We ran RPBE//rev-vdW-DF2 on *CHCCCHCO → *CHCCCHC + *O over Ir(100) and found that its activation barrier from the adsorbed reactant is 1.21 eV. When *SiHCl₂ → *SiHCl + *Cl over Rh(100) is calculated with RPBE//rev-vdW-DF2 (remark: further bonds break past the saddle), the activation barrier from the adsorbed reactant is 0.03 eV. We ran optB88-vdW//rev-vdW-DF2 on the reaction MoO2I2* → MoO2I* + I* on Mo(321) precovered with 10.8 H per nm² (1.11 nm² cell) (remark: the same calculation in rev-vdW-DF2 missed its lab check on clean surfaces' barriers; the layer rearranges into a higher form than its reference, and a lower one may exist; it may split as it lands) and found that its activation barrier from the adsorbed reactant is 0.15 eV. When the reaction Ni(Me-amd)2* → Ni(CH3NC(CH3)NCH2)(Me-amd)* + H* on Ni(111) (Me-amd: N,N'-dimethylacetamidinate) is calculated with optB88-vdW//rev-vdW-DF2 (remark: the same calculation in rev-vdW-DF2 missed its lab check), the activation barrier from the adsorbed reactant is 0.70 eV and the energy of the transition state relative to the gas-phase reactant is -2.67 eV. We ran r2SCAN+rVV10//rev-vdW-DF2 on the reaction Ru(CH2CHCHCH2)(PhEt)* → Ru(CH2CHCHCH2)* + PhEt* on Ru(0001) precovered with 5.0 O per nm² (1.59 nm² cell, PhEt: ethylbenzene) (remark: the same calculation in rev-vdW-DF2 missed its lab check on clean surfaces' barriers; a pose with a barely broken bond is lower; an adsorbed state may be short-lived) and found that its activation barrier from the adsorbed reactant is 0.18 eV. We ran rev-vdW-DF2 on the reaction Al(iPr-amd)I2* → Al(iPr-amd)I* + I* on Al/Cu-terminated θ-CuAl2(101) (iPr-amd: N,N'-diisopropylacetamidinate) (remark: this method missed its lab check) and found that its activation barrier from the adsorbed reactant is 0.10 eV and its energy of the transition state relative to the gas-phase reactant is -1.25 eV. We ran rev-vdW-DF2 on the elementary step Al(C₂H₅)₃I* → Al(C₂H₅)₂I* + C₂H₅* on the Al-terminated D0₂₃-ZrAl₃(110) slab (remark: this method missed its lab check; an earlier saddle may be higher; a reactant or product has no intact minimum) and found that its activation barrier from the adsorbed reactant is 0.42 eV. We ran r2SCAN+rVV10//rev-vdW-DF2 on the decomposition of AlH(CH₃)₂* to AlH(CH₃)* + CH₃* on Cp-covered Al/Ni-terminated NiAl(110) at 3.7 Cp/nm² (supercell area of 1.64 nm²) (remark: the same calculation in rev-vdW-DF2 missed its lab check on clean surfaces' barriers; the layer rearranges into a higher form than its reference, and a lower one may exist; the barrier may be far too high, as the path may not begin at the reactant's lowest pose) and found that its activation barrier from the adsorbed reactant is 0.37 eV.